Formula, Symmetry, Theory, Reflectance at 450 nm [%], Reflectance at 550 nm [%], Reflectance at 633 nm [%], Reflectance at 650 nm [%]
ZrTaC, C2/m, r²SCAN, 41, 47, 48, 48
Ti2NiZn3, P6/mmm, r²SCAN, 53, 57, 59, 60
Bi2PdO4, I4cm, r²SCAN, 21, 23, 22, 22
Rh6PtGa, C2/m, r²SCAN, 72, 76, 79, 79
BaNi6B4, P-3m1, r²SCAN, 40, 47, 48, 48
Ti2Ni2In, P4/mbm, r²SCAN, 57, 56, 60, 60
Mg4Ga5, C2/m, r²SCAN, 79, 76, 74, 74
Sr2Rh3IrSn4, P-4m2, r²SCAN, 46, 55, 57, 60
Sr2Pd4P3, I-4m2, r²SCAN, 35, 40, 49, 49
Co4Si, I4/m, r²SCAN, 58, 61, 62, 62
NbV2W3Mo6, Cmmm, r²SCAN, 59, 58, 60, 61
Y3Ni2Ag, P4/mmm, r²SCAN, 39, 41, 46, 48
Li2MgRhO4, P2/m, r²SCAN, 18, 13, 18, 22
Pd14AgBi, P4/mmm, r²SCAN, 62, 65, 68, 68
Sr2Sb2Te, I4/mmm, r2SCAN+rVV10, 19, 43, 63, 64
YScZnGa, F-43m, r²SCAN, 50, 55, 56, 56
PrNi4Cd, F-43m, r²SCAN, 46, 59, 64, 64
Sr2Ca2Ni3C5, C2/m, r²SCAN, 32, 35, 34, 36
Ti4Mo3Pd, Pmmm, r²SCAN, 54, 57, 60, 60
Rh2HfIn, P4/mmm, r²SCAN, 39, 47, 47, 47
YCo2Ga, R-3m, r²SCAN, 48, 55, 58, 57
Pd3BiSb2, Cmcm, r²SCAN, 58, 69, 75, 77
HfCoP, Pnma, r²SCAN, 46, 49, 54, 55
ScHfZnGa, P4mm, r²SCAN, 54, 59, 62, 62
La2Pt4AgSb3, P-4m2, r²SCAN, 47, 46, 46, 47
SrReO2N, Pmma, r²SCAN, 34, 37, 41, 44
La2AuGa4Al3, P-4m2, r²SCAN, 60, 63, 62, 62
HfMnRh2, P4/mmm, r²SCAN, 51, 53, 56, 56
Zr3Au4, I4/mmm, r²SCAN, 52, 54, 50, 50
RbKIn2Pb2, P4mm, r²SCAN, 55, 41, 42, 43
NaAgCl5, C2/c, r2SCAN+rVV10, 8, 17, 17, 17
Mg3Ti2TaN6, C2/m, r²SCAN, 37, 28, 22, 20